Simulation summary

C-type La2O3, Al interstitial (Al_i) / HSE06 (remark: this charge state isn't settled) / shortest Al–O separation, defect charge +3: 1.76 Å / shortest Al–O separation, defect charge +1: 1.81 Å